Simulation summary

[GGA-PBE] NiPdPt4Ge3 [Pm] (remark: doubtful: the cell and its end members may not have kept one structure): energy relative to the composition-weighted average of Pd₂Pt₄Ge₃ and Ni₂Pt₄Ge₃ in their Amm2 forms = 4.132 meV atom⁻¹